Formula; Space group; System; Method; Remark; Result
CuBiHfS4; Imma; Ta_Hf, 1 of 4 replaced; GAM; doubtful; "net spin moment of the cell 0.123 μB; largest spin moment on one atom 0.094 μB"
MgZn3S4; I-42m; Au substituting for Mg, 1 in 4; r²SCAN0; doubtful; net spin moment of the cell 1 μB
Sn3Ge8Si; P3m1; As_Si, 1 of 4 replaced; HSE; doubtful; "net spin moment of the cell 0.000 μB; largest spin moment on one atom 0.000 μB"
3R-copper(I) aluminate; -; Ru_Al, 1 of 7 replaced; GGA-PBEsol; -; "net spin moment of the cell 1 μB; largest spin moment on one atom 0.613 μB"
Cu2ZrS3; -; Cu_S⁰ (next to 3 Cu and 1 Zr) in a sheet, supercell of 36 atoms; r²SCAN+D3(BJ); -; "net spin moment of the cell 1 μB; largest spin moment on one atom 0.194 μB"
FePO4 (iron(III) phosphate); P-1; Li_i⁰, supercell of 36 atoms; r²SCAN+rVV10; doubtful; "net spin moment of the cell 0.170 μB; largest spin moment on one atom 3.981 μB"
chalcopyrite cadmium silicon diarsenide; -; Ni_Cd, 1 of 8 replaced; GGA-PBEsol; doubtful: the moment doesn't fit the electron count, so bands are partly filled on this k-mesh; "net spin moment of the cell 1.188 μB; largest spin moment on one atom 0.541 μB"
CsSr2Nb3O10; P4/mmm; Ir substituting for Nb (6-fold site), 1 in 6; GGA-PBEsol; -; "net spin moment of the cell 2 μB; largest spin moment on one atom 0.831 μB"
MnAu2Al; P6_3/mmc; O_i⁰, supercell of 32 atoms; optB88-vdW; doubtful; net spin moment of the cell 33.08 μB
LaYTiO5; P1; neutral Ti-on-La antisite, 32-atom cell; GGA-PBEsol; -; "net spin moment of the cell 1 μB; largest spin moment on one atom 0.227 μB"
trirutile zinc tantalate; -; Ru_Ta, 1 of 8 replaced; r²SCAN+rVV10; -; "net spin moment of the cell 3 μB; largest spin moment on one atom 1.741 μB"
Sc3InAl2N6; P2/m; Va_Al⁰, supercell of 24 atoms; GGA-PBEsol; doubtful: this method may have relaxed the cell to another structure than the given one; "net spin moment of the cell 0.120 μB; largest spin moment on one atom 0.044 μB"